DFT results

According to r²SCAN, orthorhombic ordered LaIn0.5Ga1.5Al2 [Amm2] (+1.6% uniaxial deformation along [001], cell otherwise fixed) has a lowest q = 0 optical phonon frequency ν_opt (minus sign if imaginary) of 73.06 cm⁻¹.
At the PET-OMat-S (machine-learned potential) level, orthorhombic Hf4Nb4InSn [Cmmm] (remark: without LO-TO splitting) shows a maximum zone-center phonon frequency (no LO-TO splitting) of 218 cm⁻¹.
According to MS2, tetragonal RbMg4Sb3 [P4/mmm] (under 4 GPa) has a computed lowest direct bandgap of 0.763 eV.
According to LDA, orthorhombic HfSn2SiO8 [Cmm2] (remark: doubtful: it includes the strain energy of another functional's geometry) has a formation energy per atom of -2.68 eV/atom.